Calculated properties

crystal; symmetry; case; method; work function φ [eV]; experiment
Ti3C2N; Immm; (103) surface; r2SCAN meta-GGA; 3.69; -
(01-15)-oriented Y4Mg3Tl surface; R-3m; -; r2SCAN meta-GGA; 3.30; -
(4 1 1)-oriented Zr4TaAl3 surface; I4/mcm; -; r2SCAN meta-GGA; 3.88; -
(21-31)-oriented Ho2Fe3Al surface; R-3m; -; r2SCAN meta-GGA; 3.29; -
(1 0 3)-oriented Tc2FeGa3 surface; P4/mmm; -; r2SCAN meta-GGA; 4.56; -
(0 6 1)-oriented Zr2CuGe4 surface; Cmcm; -; r2SCAN meta-GGA; 4.53; -
(0001)-oriented SrAg3Sb2 surface; P-3m1; -; r2SCAN meta-GGA; 4.65; -
Sm2Ir3Ge5; Ibam; (010) surface; r2SCAN meta-GGA; 4.04; -
CaFeO3; Pnma; (10-1) surface; r2SCAN meta-GGA; 5.59; -
(10-11)-oriented MnGe surface; P6_3/mmc; -; r2SCAN meta-GGA; 4.18; -
CrMnSi2; P21; (102) surface; r2SCAN meta-GGA; 4.38; -
(0 0 1)-oriented Fe13Co2 surface; C2/m; -; r2SCAN meta-GGA; 3.67; -
(11-20)-oriented Ni5In surface; P6/mmm; -; r2SCAN meta-GGA; 4.61; -
(0 1 0)-oriented C49 TiSi2 surface; -; -; r2SCAN meta-GGA; 4.18; TiSi2 (Fddd): work function 3.95 eV
(0 1 2)-oriented Tc2FeAl3 surface; Pmmm; -; r2SCAN meta-GGA; 4.36; -
(1 0 2)-oriented FeB-type ThSi surface; -; -; r2SCAN meta-GGA; 3.48; -
(1 0 1)-oriented Lu6Ni2Sn surface; Immm; no spin; DFT (PBEsol); 3.77; -
(2 0 1)-oriented TiV5 surface; C2/m; -; DFT (PBEsol); 3.87; -
(0 1 1)-oriented Ni2GaAs surface; P2_1/c; no spin; r2SCAN meta-GGA; 4.72; -
(22-43)-oriented V8Ga surface; R-3; -; r2SCAN meta-GGA; 3.64; -
CaAu3Si; P4/nmm; (201) surface; r2SCAN meta-GGA; 4.09; -
(01-15)-oriented Hf4CN3 surface; R-3m; -; r2SCAN meta-GGA; 3.10; -
(1 0 1)-oriented NdFeRu surface; Imma; -; r2SCAN meta-GGA; 2.68; -
(0 1 3)-oriented Ti2PdCu2 surface; Immm; -; r2SCAN meta-GGA; 4.57; -
(21-30)-oriented Mo2Mn3Si surface; P6_3/mmc; -; r2SCAN meta-GGA; 3.97; -
(2 0 1)-oriented SrAu3Ge surface; P4/nmm; -; r2SCAN meta-GGA; 3.77; -
(1 0 0)-oriented OsPS surface; P2_1/c; -; r²SCAN+rVV10; 5.03; -
(1 3 0)-oriented Ti4ZnGa5 surface; P4/m; -; r2SCAN meta-GGA; 4.09; -
(2 1 1)-oriented β-FeB surface; -; -; r2SCAN meta-GGA; 4.80; FeB (Pnma): work function 3.6 eV
(1 1 0)-oriented Ti6PtIn surface; Pm-3; -; r2SCAN meta-GGA; 3.28; -
(0 1 5)-oriented TiPt2 surface; Immm; -; r2SCAN meta-GGA; 4.84; -
(0 1 0)-oriented ZrInSn surface; Cmcm; -; r2SCAN meta-GGA; 4.01; -